DFT results

With PBEsol ΔSCF on r²SCAN+rVV10 geometries, we obtain for a Cl atom (bonded to Al; accepting an H bond from O; one of 3 alike) of intact adsorbed AlCl3 on (0001) surface of β-Si3N4 with OH and NH coverages of 6.0 and 6.0 nm⁻² (adsorption density 0.67 nm⁻²) (remark: its lab check passed, but had no case like this; the surface is metastable, as it has a lower form; a bond of the surface opens) a Cl 2p3/2 binding energy (referenced to the vacuum level of the adsorbate-free surface, calibrated to one measured line) of 204.70 eV. Calculations on the Zr–F complex (ZrHf–FO) in monoclinic HfO2 (lowest-energy configuration for each charge state) with DD-r²SCAN (remark: not checked against measurements) yield a V_rel (q = -1, EF = VBM) of 6.5 Å^3, a relaxation volume at charge -1, Fermi level at the bottom of the conduction band of 5.3 Å^3, a dE_f/dε_∥ ((001) biaxial strain, tension positive, charge state -1, EF = E_VBM) of -107 meV/% and a strain sensitivity of the charged-state formation energy at the VBM, q = -1, uniaxial tensile stress along [100], signed per unit tensile strain of -104 meV/%.